crystal & system & method & remark & minimum segregation energy over all sites, relative to a substitutional site in bulk Mo (negative if bound) [eV] \\
\hline
solute Mn at a Σ = 3 (110) twist boundary in BCC Mo & area per solute atom of 0.84 nm² & RPBE & the same calculation in r2SCAN missed its lab check & -0.10 \\